Computed values

At the vdW-DF-cx level, Rb4F3Br in Pmmm, no. 47 (on the lattice of Cs4F3Br) shows a computed minimum direct energy gap of 4.405 eV.
According to SevenNet-0 (machine-learned potential), Sn2Zn2Au2Sc3 in Cm, no. 8 has a heat of formation of -0.61 eV/atom.
At the LDA level, W2ZrPd4Ge2Si2 in Immm shows a DOS within ~0.4 eV of EF of 0.584 states/eV per atom.
At the LDA level, Na3TeF in Pm-3m, no. 221 (+0.5% biaxial strain in the (001) plane) shows an average electron effective mass of 0.22 m_e.
At the HSE06 level, SnBa2Te3 in C2/c, no. 15 shows a computed VBM–CBM gap of 2.26 eV.
According to PBEsol, Co7Cu5 in P3m1, no. 156 (on the lattice of Rh5Co7) has a DOS within ~0.4 eV of EF of 0.946 states/eV per atom, a spin polarization near the Fermi level of -60.70 % and a maximum atom-resolved spin moment of 1.701 μB.
At the HSE06+BSE level, Y2SeO6 in I-42m, no. 121 (-2% biaxial strain in the (110) plane) shows a lowest direct exciton binding energy of 1.230 eV and a n(589 nm) with excitonic effects of 1.976.
According to AM05, CuNb in P4/mmm, no. 123 has a volume of 14.4 Å3/atom.
According to HSE06, PdCaO3 in P63mc, no. 186 (on the lattice of CaNiO3) has an average electron effective mass of 1.26 m_e.
At the AM05 level, Au6NiBi in P4/mmm shows a DOS within ~0.2 eV of EF of 0.393 states/eV per atom.
According to MS-B86bl, CsPCl6 in F-43m has a heat of formation of -0.91 eV/atom.
At the LDA level, CuFe3N in Pm-3m, no. 221 (remark: without LO-TO splitting) shows a highest Γ-point phonon frequency of 592 1/cm.